Simulation summary

GW (G₀W₀@HSE06) gives Ge<sub>4</sub>SeTe<sub>3</sub> (Pm, monoclinic) (remark: doubtful) an absorption edge at α = 10 μm⁻¹ of 0.658 eV, a reflectivity at 589 nm of 69.97 %, a real refractive index (589 nm) of 3.916, an optical constant k at λ = 589 nm of 5.291, a real refractive index (193 nm) of 1.022 and an optical constant k at λ = 193 nm of 2.182.

r²SCAN predicts that Pd<sub>6</sub>AgYO<sub>8</sub> (Pm-3, cubic) has an a-axis length of 5.776 Å.

GGA-PBEsol gives Cs2WOBrCl4 (I4mm) a volume per atom of 29.5 Å³ per atom.

HSE gives the GeSc<sub>2</sub>Te<sub>4</sub>(100) surface (I-4m2, tetragonal) (slab thickness = 8.8 Å) an ionization potential of 5.02 eV.

r2SCAN+SOC gives the (001) surface of RuN2 (Pnnm) (5.3 Å film) a WF of 3.70 eV.

HISS predicts that the (100) surface of GeSi3 (Pmmn) (9.7 Å film, hydrogen-capped) has a calculated bandgap of 1.99 eV.

PET-OMAD-S+D3(BJ) (machine-learned potential) gives an As-on-N substitution (site 5 of 6) in Al<sub>3</sub>GaSc<sub>2</sub>N<sub>6</sub> (P3m1, trigonal) (1/24 substitution) a substitutional energy of 6.62 eV.

AM05 gives a Zn-on-Cd substitution in a sheet of CdI<sub>2</sub> (1/16 substitution) a calculated largest gap near E<sub>F</sub> of 2.557 eV and a calculated E<sub>LUMO</sub> − E<sub>HOMO</sub> of 2.557 eV.

HISS predicts that a neutral Al vacancy (next to 8 Al and 4 Ti) in Al<sub>2</sub>AgTi (P4mm, tetragonal) (periodic cell with 32 atoms) has a DOS within ~0.4 eV of E<sub>F</sub> of 0.443 states/eV per atom.

GGA-PBEsol gives the PdK<sub>2</sub>S<sub>2</sub>(100) surface (Immm, orthorhombic) (slab thickness = 10.8 Å) an ionization potential of 2.92 eV.

r²SCAN gives a Si-on-Ga substitution in GaAgPt<sub>2</sub> (P4/mmm, tetragonal) (1/8 substitution) a DOS within ~0.4 eV of E<sub>F</sub> of 0.243 states/eV per atom.

GGA-PBEsol gives the TiMn<sub>2</sub>S<sub>4</sub>(110) surface (C2/m, monoclinic) (slab thickness = 9.4 Å) a WF of 5.05 eV.

MS1 predicts that a Pd-on-Cu substitution in Al<sub>2</sub>CuAg<sub>2</sub> (R3m, rhombohedral) (1/7 substitution) (remark: doubtful: it includes the strain energy of another functional's geometry) has a substitutional energy of -1.11 eV.

GGA-PBEsol gives the (100) surface of MgZn2S3 (I-4m2) (5.8 Å film) a surface energy of 0.59 J/m².

r2SCAN+rVV10 predicts that a Mo-on-As substitution in CoAsO<sub>4</sub> (Imma, orthorhombic) (1/4 substitution) has a calculated largest gap near E<sub>F</sub> of 0.835 eV and a calculated E<sub>LUMO</sub> − E<sub>HOMO</sub> of 0.835 eV.

BLYP predicts that a neutral Ag antisite on the Cu site (site 3 of 3) in Cu<sub>7</sub>Ag (Cmmm, orthorhombic) (periodic cell with 32 atoms) has a DOS within ~0.4 eV of E<sub>F</sub> of 0.273 states/eV per atom.

r2SCAN+SOC gives the ZnPtBa(11-20) surface (P-6m2, hexagonal) (slab thickness = 13.2 Å) a surface energy of 0.75 J/m².

r²SCAN gives a neutral Pt antisite on the Ge site in PtNbGe (P-6m2, hexagonal) (periodic cell with 36 atoms) a DOS within ~0.4 eV of E<sub>F</sub> of 0.591 states/eV per atom.

r2SCAN+SOC gives NiMo<sub>9</sub>Si<sub>6</sub> (C2, monoclinic) a DOS within ~0.4 eV of E<sub>F</sub> of 0.573 states/eV per atom.

HSE predicts that a neutral Ag vacancy in CuAgRuO<sub>4</sub> (Imma, orthorhombic) (periodic cell with 28 atoms) (remark: doubtful) has a total spin moment per cell of 8.999 μB and a max. atomic spin moment m<sub>s</sub> of 2.054 μB.

BEEF-vdW gives NaSrLaF6 (P3) (remark: doubtful: it includes the strain energy of another functional's geometry) a ΔE<sub>f</sub> of -3.93 eV/atom.

HSE gives a neutral Sc vacancy (next to 4 Ag and 9 Sc) in AgRuSc<sub>4</sub> (P4/mmm, tetragonal) (periodic cell with 24 atoms) a DOS within ~0.4 eV of E<sub>F</sub> of 0.583 states/eV per atom.

SevenNet-l3i5 (machine-learned potential) gives a Ga-on-Ge substitution in V<sub>2</sub>Sc<sub>2</sub>GeSi (P4mm, tetragonal) (1/4 substitution) a substitutional energy of 0.97 eV.

PBEsol+DMFT predicts that Ti<sub>2</sub>Ge (I4/mcm, tetragonal) has a maximum dynamically screened moment of a d shell in the paramagnetic state of 0.097 μB, a max. instantaneous d moment of 1.650 μB and a quasi-particle mass in units of the bare band mass of 1.184.